Calculated properties

rock-salt TiC, (001) surface plane, 8.6 Å film
functional: PW91
remark: doubtful: it includes the strain energy of another functional's geometry
surface energy: 1.62 J/m2
expt.: TiC (Fm-3m): mean surface energy = 1.19 J/m² (polycrystal)

K₄BePAs (R3m), (112̄0) surface plane, 5.7 Å film
functional: RPBE+D3
remark: doubtful: it includes the strain energy of another functional's geometry
surface energy: 0.35 J/m2

W2Mo (I4/mmm), (001) surface, 14.2 Å film
functional: LDA
remark: doubtful: it includes the strain energy of another functional's geometry
surface energy: 4.42 J/m2

zinc-blende GaP, (110) surface plane, 17.3 Å film
functional: PBE+D3(BJ)
remark: doubtful: it includes the strain energy of another functional's geometry
surface energy: 1.04 J/m2
expt.: surface energy = 1.9 J/m² (zinc-blende, (110) face)